crystal  space group  case  theory  remark  result
cubic NiAl (nickel monoaluminide)  Pm-3m  vacancy-mediated migration of Mn, on the Ni sublattice, in a pair with one Ni vacancy  optB86b-vdW on r²SCAN geometries  -  m_Mn at the TS 1.86 μB
cubic Mo (molybdenum)  Im-3m  Mn solute atom at the (110) surface, stepped (5 4 -1) surface without reconstruction, 11.5 Å terraces, step edges parallel to [1-11] and decorated with Mn adatoms 8.1 Å apart  r²SCAN+rVV10 on rescaled PBEsol geometries  relaxed with another moment than this method's  Mn site moment, m(Mn) 4.0 μB
cubic WN (tungsten mononitride)  Pm-3m  Mn hopping between interstitial positions  RPBE on r²SCAN geometries  -  m_Mn at the TS 1.22 μB
cubic Ta (tantalum)  Im-3m  substitutional Mn on the Ta site at the maximum of the generalized stacking fault energy (GSFE) curve for 1/2[1-11] slip on the (110) plane  DFT (r2SCAN)  -  m_Mn at the fault-plane nearest site 3.11 μB; magnetic moment of the manganese atom at a site remote from the fault plane 3.14 μB
cubic TiC (titanium carbide)  Fm-3m  Mn hopping between interstitial positions  RPBE on r²SCAN geometries  -  magnetic moment of Mn in the lowest-energy state 1.10 μB
cubic Ir (iridium)  Fm-3m  manganese replacing iridium at the intrinsic stacking fault on the (111) plane  DFT (r2SCAN)  -  m_Mn at the fault-plane nearest site 3.50 μB; magnetic moment of the manganese atom at a site remote from the fault plane 3.41 μB
cubic Cu (copper)  Fm-3m  Mn solute atom at the (111) surface, stepped (557) surface, no reconstruction, 12.4 Å wide terraces, close-packed A steps decorated with one Mn adatom every 7.6 Å  r²SCAN+rVV10 on rescaled PBEsol geometries  -  Mn site moment, m(Mn) 4.3 μB
cubic Al (aluminum)  Fm-3m  Mn_Al–Mn_Al defect pair, 108-site supercell, 3.96 Å apart, on lattice sites 3.99 Å apart, sharing 4 host neighbours, parallel moments  DFT (r2SCAN)  -  Mn site moment, m(Mn) 3.29 μB
cubic Co (cobalt)  Fm-3m  Mn_Co–Mn_Co defect pair, 108-site supercell, 4.31 Å apart, on lattice sites 4.30 Å apart, sharing 2 host neighbours, parallel moments  DFT (r2SCAN)  -  Mn site moment, m(Mn) 3.43 μB
cubic BN (boron nitride)  F-43m  substitutional Mn solute on the B site at a coherent (111) twin boundary, rotation twin, q = -1  DFT (r2SCAN)  -  m_Mn at the fault-plane nearest site 3.91 μB; magnetic moment of the manganese atom at a site remote from the fault plane 3.89 μB
tetragonal TiAl3 (titanium trialuminide)  I4/mmm  Mn substitutional on Ti (Mn_Ti)  optB86b-vdW on r²SCAN geometries  -  Mn site moment, m(Mn) 2.12 μB
Al3Sc  Pm-3m  Mn on Al's site  optB86b-vdW on r²SCAN geometries  -  Mn site moment, m(Mn) 2.79 μB